Computed values

Formula & Space group & Case & Functional & Result \\
\hline
CuNiAlB2 & Cmmm & 2 + 2 superlattice & r2SCAN-L & density of states within about 0.4 eV of the Fermi level 0.340 states/eV per atom \\
CsAlAsH & P3m1, no. 156 & - & DFT (PBEsol) & elastic constant C33 44.92 GPa; elastic constant C44 22.17 GPa; highest zone-centre vibration of the computed cell 1636 cm⁻¹; Poisson's ratio (Hill average) 0.249; longitudinal speed of sound in a polycrystal 3.944 km/s; transverse speed of sound in a polycrystal 2.280 km/s \\